DFT results

r2SCAN meta-GGA gives ErCu2In (Fm-3m) a minimum Cu–In interatomic distance of 2.83 Å and a minimum Er–Cu interatomic distance of 2.83 Å.

r2SCAN+U gives CoPdRh<sub>2</sub>O<sub>6</sub> (Cmmm) a minimum Pd–O interatomic distance of 1.94 Å, a minimum Rh–O interatomic distance of 1.97 Å and a minimum Co–O interatomic distance of 2.14 Å.

r2SCAN meta-GGA predicts that K<sub>3</sub>Cu<sub>2</sub>MgCl<sub>9</sub> (P-3m1) has a minimum Cu–Cl interatomic distance of 2.40 Å, a minimum Mg–Cl interatomic distance of 2.48 Å and a minimum K–Cl interatomic distance of 3.43 Å.

r2SCAN meta-GGA predicts that Sr<sub>2</sub>Au<sub>6</sub>InGa (C2/m) has a minimum Au–Ga interatomic distance of 2.58 Å, a minimum Au–In interatomic distance of 2.74 Å and a minimum Sr–Au interatomic distance of 3.26 Å.

r2SCAN meta-GGA predicts that Ce<sub>3</sub>PrNd<sub>2</sub>N<sub>6</sub> (C2/m) has a minimum Ce–N interatomic distance of 2.50 Å, a minimum Nd–N interatomic distance of 2.60 Å and a minimum Pr–N interatomic distance of 2.61 Å.

r2SCAN meta-GGA predicts that Sc6Bi2As (P-62m) has a minimum Sc–As interatomic distance of 2.74 Å and a minimum Sc–Bi interatomic distance of 2.98 Å.

r2SCAN+rVV10 predicts that Ba<sub>5</sub>Sb<sub>4</sub> (Cmce) has a first-neighbor distance r(Sb–Sb) of 2.90 Å and a minimum Ba–Sb interatomic distance of 3.48 Å.

r2SCAN meta-GGA gives CaNi<sub>12</sub> (I4/mmm) a first-neighbor distance r(Ni–Ni) of 2.32 Å and a minimum Ca–Ni interatomic distance of 2.91 Å.

r2SCAN meta-GGA gives rhombohedral KIO<sub>3</sub> a minimum I–O interatomic distance of 1.82 Å and a minimum K–O interatomic distance of 2.94 Å.

r2SCAN meta-GGA predicts that Mn<sub>22</sub>GaC<sub>6</sub> (P-1) has a minimum Mn–C interatomic distance of 2.02 Å, a first-neighbor distance r(Mn–Mn) of 2.36 Å and a minimum Mn–Ga interatomic distance of 2.56 Å.

r2SCAN meta-GGA gives TaV<sub>2</sub>Ru (F-43m) a minimum Ta–Ru interatomic distance of 2.66 Å, a minimum Ta–V interatomic distance of 2.66 Å and a first-neighbor distance r(V–V) of 2.66 Å.

r2SCAN meta-GGA predicts that BaPt<sub>2</sub>Au (R-3m) has a minimum Pt–Au interatomic distance of 2.70 Å and a minimum Ba–Pt interatomic distance of 2.95 Å.